Computed values

tetragonal Li2CaGeO4 (lithium calcium germanate) (I-42m) by r2SCAN+rVV10 => formation energy -2.50 eV atom⁻¹
triclinic YAl7V24O72 (P-1) by r2SCAN => formation energy -2.67 eV atom⁻¹